Computed values

LaCoBN in P4/nmm, (100) surface, 5.5 Å film by DFT (PBEsol) => N(E) within ~0.2 eV of E$_F$ 0.514 states/eV per atom
HfRhCoGa in F-43m by MACE-MPA-0 (machine-learned potential) => modulus of rigidity (Hill average) 58.11 GPa, Young's modulus (Voigt–Reuss–Hill average) 158.8 GPa, elastic stiffness coefficient c$_{11}$ 237.8 GPa, elastic stiffness coefficient c$_{12}$ 178.5 GPa, elastic stiffness coefficient c$_{44}$ 90.98 GPa, polycrystalline Poisson's ratio ν (Hill average) 0.366
US2Cl2 in No. 166 by r²SCAN+D3(BJ) (remark: doubtful) => m$_h$* (harmonic average over directions) 3.688 m₀
ScGeNbO$_6$ in P4$_2$nm, neutral oxygen-site vacancy (site 3 of 3), 36-site supercell, all Δμ = 0 relative to the elemental phases by vdW-DF (remark: doubtful: it includes the strain energy of another functional's geometry) => energy of formation 4.0 eV
FeCoPt$_2$(010) in Cm, 8.0-Å-thick slab by r2SCAN meta-GGA (remark: doubtful: it includes the strain energy of another functional's geometry) => specific surface energy 2.1 J/m2
Cs$_2$CdGeS$_3$O in P1 by HSE06 hybrid DFT => ⟨d$_{NN}$⟩ for S 2.233 Å
Mg$_3$Hf$_2$ZrNi$_3$ in Amm2 by r2SCAN meta-GGA => mass per unit volume 7.594 g/cm³, mean nearest-neighbour distance 2.621 Å, unit-cell parameter a 3.503 Å, cell parameter along the b axis 12.33 Å, lattice parameter c 7.062 Å, mean Zr–neighbor distance (11 nearest neighbors) 2.945 Å
AcAt$_3$(0001) in P6$_3$/m, 4.9-Å-thick slab by HSE06 hybrid DFT => calculated electronic band gap 4.0 eV
SrIr$_2$CuGa$_4$(11-20) in R-3m, 6.3-Å-thick slab by DFT (PBEsol) => E$_{vac}$ − E$_F$ 4.1 eV
lanthanum tantalate(110) in Cmc2$_1$, 11.4-Å-thick slab by DFT (PBEsol) => ionization energy 5.8 eV
Pd$_2$NiTe$_6$ in P-31m, neutral tellurium-site vacancy, 27-site supercell, all Δμ = 0 relative to the elemental phases by HSE06 hybrid DFT (remark: doubtful: it includes the strain energy of another functional's geometry) => energy of formation 1.1 eV
LaAu$_2$In(11-20) in P6$_3$/mmc, 12.0-Å-thick slab by r²SCAN+D4+SOC (remark: doubtful: it includes the strain energy of another functional's geometry) => specific surface energy 1.1 J/m2